Computed values

| Crystal | System | Theory | Remark | Surface stress along the 5.09 Å cell edge (tensile positive) [N/m] | τ⊥ (surface stress normal to the 5.09 Å cell edge, tension positive) [N/m] | Shear surface stress abs(f12) (axis 1 along the 5.09 Å lattice vector) [N/m] |
|---|---|---|---|---|---|---|
| isolated slab with 10 metal-atom layers built from bulk P21/c HfO2 in the (011) orientation | nothing adsorbed on either face | r2SCAN+rVV10 | not checked against measurements | -1.68 | 2.07 | 0.29 |